Within r2SCAN+rVV10, Br₄Cl₃F in Amm2 is found to have a calculated Kane energy EP of the lowest direct interband transition of 0.01 eV.
Within r2SCAN+rVV10, K₄ZnPF₃ in P6₃/mmc is found to have a calculated Kane energy EP of the lowest direct interband transition of 0.95 eV.
Within r2SCAN+rVV10, InTaOBr4 in C2 is found to have a calculated Kane energy EP of the lowest direct interband transition of 1.00 eV.
Within r2SCAN+rVV10, K4BeAs2 in R-3m is found to have a calculated Kane energy EP of the lowest direct interband transition of 0.00 eV and a calculated absorption onset offset E_onset − Eg of 0.83 eV.
Within r2SCAN, tetragonal lithium metaborate (gap: HSE06, wavelength: 589, thickness: 500) is found to have a calculated Kane energy EP of the lowest direct interband transition of 0.00 eV.
Sr7Ge2Te2S7 in Pmn21 was studied in r2SCAN, where its calculated Kane energy EP of the lowest direct interband transition equals 3.93 eV.
Within r2SCAN, Cd6Ga7Nb3O24 in R-3c is found to have a calculated Kane energy EP of the lowest direct interband transition of 0.00 eV.
CaCdPCl in P-3m1 was studied in r2SCAN+rVV10, where its calculated Kane energy EP of the lowest direct interband transition equals 0.00 eV.
CuGaO2 in Pna21 was studied in r2SCAN+rVV10, where its calculated Kane energy EP of the lowest direct interband transition equals 0.03 eV.
Na4SrAs2 in R-3m was studied in r2SCAN+rVV10, where its calculated Kane energy EP of the lowest direct interband transition equals 3.35 eV and its calculated absorption onset offset E_onset − Eg equals 0.10 eV.
Within r2SCAN+rVV10, BaGe₂S₅ in Fd-3m is found to have a calculated Kane energy EP of the lowest direct interband transition of 0.00 eV.
Within r2SCAN+rVV10, Cs₃TaSe₄ (cesium tantalum selenide) in Pnma is found to have a calculated Kane energy EP of the lowest direct interband transition of 0.00 eV.
Within r2SCAN, Rb₄MgMoN₄ (rubidium magnesium molybdenum nitride) in I222 is found to have a calculated Kane energy EP of the lowest direct interband transition of 1.08 eV.
Within r2SCAN+D4, AsTeI in P21/m (gap: HSE06, wavelength: 589, thickness: 500) is found to have a calculated Kane energy EP of the lowest direct interband transition of 1.27 eV.
Within r2SCAN+rVV10, Na11Si6As5Te22 in C2 (gap: HSE06, wavelength: 589, thickness: 30) is found to have a calculated Kane energy EP of the lowest direct interband transition of 0.01 eV.
BaSn4O2(BO3)2 in C2/c was studied in r2SCAN, where its calculated Kane energy EP of the lowest direct interband transition equals 0.04 eV.
KNaTe₃ (potassium sodium telluride) in Pmmn was studied in r2SCAN+rVV10, where its calculated Kane energy EP of the lowest direct interband transition equals 0.01 eV.
Within r2SCAN, MgBeSi₂C₃ in P6₃/mmc (gap: HSE06, wavelength: 589, thickness: 500) is found to have a calculated Kane energy EP of the lowest direct interband transition of 3.65 eV.
InAl₂P₃ (indium aluminum phosphide) in Imm2 (gap: HSE06, wavelength: 589, thickness: 500) was studied in r2SCAN+rVV10, where its calculated Kane energy EP of the lowest direct interband transition equals 0.01 eV.
Within r2SCAN, hexagonal monocalcium aluminate is found to have a calculated Kane energy EP of the lowest direct interband transition of 0.00 eV.
GeAs2Te4 in R-3m was studied in r2SCAN+rVV10, where its calculated Kane energy EP of the lowest direct interband transition equals 2.08 eV and its calculated absorption onset offset E_onset − Eg equals 0.23 eV.
Within r2SCAN+rVV10, BiSF in P4/nmm is found to have a calculated Kane energy EP of the lowest direct interband transition of 0.00 eV and a calculated absorption onset offset E_onset − Eg of 0.51 eV.
Cs₃Au₃As₂ (cesium gold arsenide) in R-3m was studied in r2SCAN+rVV10, where its calculated Kane energy EP of the lowest direct interband transition equals 1.03 eV and its calculated absorption onset offset E_onset − Eg equals 0.14 eV.
Sr₂BeMoN₄ (strontium beryllium molybdenum nitride) in I-4 (gap: HSE06, wavelength: 589, thickness: 500) was studied in PBE, where its calculated Kane energy EP of the lowest direct interband transition equals 0.85 eV.
Within r2SCAN, Sr₄SnTe₅ (strontium tin telluride) in Imm2 (gap: HSE06, wavelength: 589, thickness: 500) is found to have a calculated Kane energy EP of the lowest direct interband transition of 1.97 eV.
Within r2SCAN+rVV10, beta-silver sulfide bromide is found to have a calculated Kane energy EP of the lowest direct interband transition of 0.24 eV.
cubic cesium tin tribromide was studied in r2SCAN+rVV10, where its calculated Kane energy EP of the lowest direct interband transition equals 10.53 eV.
Within r2SCAN+rVV10, Sn₆SiO₈ in F-43m is found to have a calculated Kane energy EP of the lowest direct interband transition of 0.01 eV.
Within r2SCAN+rVV10, Li₄TiCuP₃ (lithium titanium copper phosphide) in Imm2 is found to have a calculated Kane energy EP of the lowest direct interband transition of 0.17 eV.
Within r2SCAN+rVV10, chalcopyrite AGS in I-42d is found to have a calculated Kane energy EP of the lowest direct interband transition of 2.15 eV.
Within r2SCAN, InTeI in P2₁/c is found to have a calculated Kane energy EP of the lowest direct interband transition of 0.00 eV.
MgGe₂As₂S₂ in P-3m1 (gap: HSE06, wavelength: 589, thickness: 500) was studied in r2SCAN+rVV10, where its calculated Kane energy EP of the lowest direct interband transition equals 10.08 eV.